amorphous Sc2O3, one Ne atom, at one cell's bottleneck, centred 2.14 Å from the nearest atom of the undisturbed glass, closest contact Ne to Sc 2.31 Å by r2SCAN+rVV10 (remark: a learned potential made the glass; bonds of the glass change; the gas only turns or shifts at the saddle) -> hop distance over the barrier 0.3 Å, maximum net host-atom displacement Δr_max for the jump 2.2 Å, ΔE‡ for that one hop from the shallower to the deeper site (coarser settings) 0.59 eV, E_TS − E(deeper site) for that single hop at coarser settings 1.56 eV
HfO₂ glass, one triplet O2 molecule, at one cell's bottleneck, in a ring of 4 Hf and 4 O atoms, centred 1.77 Å from the nearest atom of the undisturbed glass, closest contact O to O 2.09 Å by r2SCAN+rVV10 (remark: a learned potential made the glass; the search can miss sites where the gas takes an electron or reacts; for the intact gas, which may also react with the glass; the gas is partly an ion, which semilocal DFT favours; some of the gas's spin passes to the glass; a lower path may be missing) -> hop distance over the barrier 3.3 Å, maximum net host-atom displacement Δr_max for the jump 1.2 Å